{"compound": "ordered GaTe0.25S0.75", "space_group": "P3m1", "system": "-1.5% (0001) biaxial strain", "method": "HSE06+D3(BJ)", "computed energy band gap [eV]": 0.63}
{"compound": "NaIn3P2Te2", "space_group": "P-4m2", "system": "-3% (001) biaxial strain", "method": "HISS", "computed energy band gap [eV]": 1.43}
{"compound": "HfNbSi", "space_group": "Ima2", "method": "PBEsol+DMFT", "computed energy band gap [eV]": 0.00}
{"compound": "CdGaSbSe", "space_group": "R3m", "system": "-1% (0001) biaxial strain", "method": "MS-PBEl", "computed energy band gap [eV]": 0.27}
{"compound": "Ca4PdZn", "space_group": "P4/mmm", "method": "DFT-PBEsol", "computed energy band gap [eV]": 0.00}
{"compound": "Ca2PbTe3", "space_group": "P-3m1", "method": "DFT-r2SCAN", "computed energy band gap [eV]": 2.08}
{"compound": "MgAl2O4", "space_group": "Imma", "method": "DFT-HSE06", "computed energy band gap [eV]": 6.63}
{"compound": "CaPbCdO2ICl", "space_group": "Cm", "method": "RS-DDH", "computed energy band gap [eV]": 4.49}
{"compound": "ordered Ba0.5Sr0.5Al2S2Se2", "space_group": "C222", "method": "DFT-HSE06", "computed energy band gap [eV]": 4.36}
{"compound": "AgAlS2", "space_group": "P3m1", "method": "r2SCAN+D3(BJ)", "computed energy band gap [eV]": 2.37, "experimental value": "AgAlS2 (chalcopyrite, I-42d): band gap = 3.13 eV"}
{"compound": "ordered In0.25Al0.75P", "space_group": "Pmm2", "method": "MGGAC", "computed energy band gap [eV]": 2.19}
{"compound": "FeCdSn2SbAs3", "space_group": "Cm", "method": "r2SCAN+rVV10", "remark": "not the ground state", "computed energy band gap [eV]": 0.00}
{"compound": "pseudocubic Si3P4", "space_group": "P-43m", "method": "DFT-HSE06", "computed energy band gap [eV]": 1.07}
{"compound": "PbZnSnTe3", "space_group": "Imm2", "system": "lattice fixed to that of PbCdSnTe3", "method": "DFT-HSE06", "computed energy band gap [eV]": 0.00}
{"compound": "ordered In0.75Al0.25As0.5Sb0.5", "space_group": "P3m1", "method": "HISS", "computed energy band gap [eV]": 0.40}
{"compound": "Hf3STe3Se2", "space_group": "P1", "method": "HSE06+D3(BJ)", "computed energy band gap [eV]": 0.51}
{"compound": "Hf2ZrVZn2Ga2", "space_group": "C222", "method": "HISS", "computed energy band gap [eV]": 0.00}
{"compound": "ordered Sr0.5Ca0.5In2O4", "space_group": "F-43m", "method": "MGGAC", "computed energy band gap [eV]": 2.80}
{"compound": "ordered Hf0.5Ti0.5Ir3", "space_group": "Fm-3m", "method": "DFT-HSE06", "computed energy band gap [eV]": 0.00}
{"compound": "Au2MgSiSe2Te2", "space_group": "C2", "system": "lattice fixed to that of Au2CdSiSe2Te2", "method": "DFT-PBEsol", "computed energy band gap [eV]": 0.80}
{"compound": "ordered Ba0.5Sr0.5AgP", "space_group": "P-3m1", "method": "DFT (LDA)", "remark": "doubtful: the gap is so narrow that the bands may be crossed or inverted", "computed energy band gap [eV]": 0.12}
{"compound": "BSe", "space_group": "P-3m1", "method": "GW (G0W0 from HSE06)", "computed energy band gap [eV]": 3.27}
{"compound": "ordered Mg0.25Cd0.25Zn0.5Te0.75S0.25", "space_group": "Cm", "method": "DFT-HSE06", "computed energy band gap [eV]": 1.91}
{"compound": "h-MgO", "system": "+1.5% (11-20) biaxial strain", "method": "DFT-HSE06", "computed energy band gap [eV]": 4.94, "experimental value": "unstrained MgO (phase not stated): band gap = 7.8 eV (bulk value, approximate)"}